formula, system, functional, remark, result
"TiN(111), with a full layer of O in the places of the next N, and H on one O in three", "reaction O-H* + Ru(PhEt)(Et-chd) → O-Ru(PhEt)(Et-chd·H)* (Ru(PhEt)(Et-chd) = (1-ethyl-1,4-cyclohexadiene)(ethylbenzene)ruthenium), 0.93 nm² cell", r2SCAN+rVV10, this method missed its lab check on barriers; a higher saddle may lie on the way; crowded by its periodic images, "E_TS − E_IS, with the adsorbed state as initial state (IS) 1.73 eV"
α-cristobalite SiO2(101) surface with 4.9 Si-H groups per nm², "reaction Si-H* + Ru(PhEt)(Et-chd) → Si-Ru(PhEt)(Et-chd·H)* (Ru(PhEt)(Et-chd) = (1-ethyl-1,4-cyclohexadiene)(ethylbenzene)ruthenium), 1.63 nm² surface unit cell", HSE06-D3(BJ)//r2SCAN+rVV10, r2SCAN+rVV10 missed its lab check on barriers; a lower path may exist, "E_TS − E_IS, with the adsorbed state as initial state (IS) 1.71 eV; apparent activation energy relative to the separated reactants 0.88 eV"